First-principles data

orthorhombic O5 Ta2 (space group Cmmm), (110) slab, 7.3 Å thin film by HSE06@PBE → VBM depth below vacuum 7.79 eV
beta-BiF3, (100) slab, 9.8 Å thin film by PBE → VBM depth below vacuum 7.68 eV
monoclinic Pt1 S4 Sn1 (space group P2/m), two-dimensional crystal, 1L by rev-vdW-DF2 → VBM depth below vacuum 6.36 eV
rutile-type SiO2, (110) slab, 5.9 Å thin film by PBEsol → VBM depth below vacuum 8.16 eV [measured: SiO2 (amorphous): ionisation energy 9.4 eV]
monoclinic ordered W0.5Mo0.5S2 (space group Cm), two-dimensional crystal, 2-layer stack by LDA (remark: doubtful) → VBM depth below vacuum 5.65 eV
hexagonal Cr1 N3 Sr3 (space group P63/m), (0001) slab, 10.5 Å thin film by PBEsol (remark: doubtful) → VBM depth below vacuum 2.42 eV
tetragonal La1 O8 Si2 Ta1 (space group I-4m2), (100) slab, 6.9 Å thin film by PBEsol → VBM depth below vacuum 7.25 eV
Pt1 S1 Se1, two-dimensional crystal by PBE (remark: doubtful) → VBM depth below vacuum 6.31 eV
trigonal ordered Mg0.25Zn0.75O (space group P3m1), (11-20) slab, 6.5 Å thin film by PBEsol → VBM depth below vacuum 5.92 eV
trigonal Se1 Te1 W1 (space group P-3m1), two-dimensional crystal, 1L by LDA (remark: doubtful) → VBM depth below vacuum 5.64 eV
trigonal ordered CdS0.5Te0.5 (space group P3m1), (11-20) slab, 4.3 Å thin film by LDA → VBM depth below vacuum 5.95 eV
orthorhombic Al1 B2 P3 (space group Cmc21), (110) slab, 15.5 Å thin film by PBE0@PBE → VBM depth below vacuum 5.74 eV